First-principles data

formula, symmetry, case, theory, remark, result
Ga2AlSb3, No. 119, "neutral vacant Al site, 30-atom supercell at -1% (001) epitaxial strain", DFT (LDA), doubtful, total spin moment per cell 0.000 μB; highest spin moment of any atom 0.000 μB
NbWC, No. 129, "Ta substituting for Nb, sublattice concentration 1/8", DFT-r2SCAN, -, substitution energy E_sub -0.03 eV
NaAuF4, No. 140, "neutral Na self-interstitial, pure-element reservoirs, 24-atom supercell", DFT (LDA), doubtful: it includes the strain energy of another functional's geometry, energy of formation -2.56 eV
SrMg2FeH8, P-3m1, "(10-10) surface, 11.7 Å film", MS2, doubtful, conduction band minimum below the vacuum level 1.84 eV
CoZn, No. 191, "(10-10)-oriented surface, 15.5 Å thick film", DFT-PBE, -, mean distance to the closest neighbouring atom 2.453 angstrom; film thickness t from the outermost nuclear positions 13.72 angstrom; shortest interatomic distance d_min 2.394 angstrom
Ta3Nb2C5, R-3m, -, DFT-PBEsol, -, lattice parameter along the a axis 3.141 angstrom; lattice constant c 38.54 angstrom
HfGe2Si3N8, Cm, -, DFT (LDA), doubtful, hole effective mass mh* harmonically averaged over directions 0.744 m₀
NbSiAs, P4/nmm, "Al substituting for As, 1 in 8", DFT-r2SCAN, -, "lattice parameter along the a axis 3.493 angstrom; lattice constant c 7.963 angstrom; ⟨dNN⟩ (dopant site, 9-fold coordination) 2.828 angstrom; volume change per atom -0.091 %"
ordered Mg0.5Zn0.5O, No. 156, "(11-20)-oriented surface, 9.9 Å thick film", rigid-ion Morse (force field), -, surface energy 1.27 J m⁻²
BaNiS2, No. 129, -, rSCAN, doubtful, mean density of states in a window of roughly ±0.2 eV centred on EF 0.404 states/eV per atom
CdHg2Zn3Se6, No. 8, "(0 1 0)-oriented surface, 6.3 Å thick film", PBEsol+D3, -, IP 5.70 eV
Ca2Au2Pb, No. 127, "(1 0 0)-oriented surface, 3.9 Å thick film", DFT-PBE, doubtful, mean density of states in a window of roughly ±0.2 eV centred on EF 0.615 states/eV per atom